Calculated properties

1. elpasolite Cs<sub>2</sub>KCrF<sub>6</sub>: r²SCAN, quasi-harmonic to first order direction-averaged linear expansion coefficient α<sub>L</sub>(300 K) computed with the r2SCAN functional 25.5 ppm/K, mode-averaged Grüneisen parameter at 300 K calculated with the r²SCAN functional 1.49, isochoric temperature derivative of pressure at 300 K from r2SCAN 2.99 MPa/K